At the DFT-HSE06 level, gallium-site indium adjacent to nitrogen-site fluorine (In_Ga–F_N) in gallium(III) nitride (charge +1, spin 1/2, about Cs symmetry, nucleus: Ga with 3 N at 1.90 to 1.91 Å and 1 F at 2.10 Å, 3.33 Å from the atom with the most spin, mean of 2 alike) (remark: this charge is never the stable one; the isotropic part lacks core polarization) shows a Fermi contact term for ⁶⁹Ga of 43.1 MHz and an anisotropic part (A∥ − a_iso)/2 of the ⁶⁹Ga hyperfine interaction of 10.8 MHz.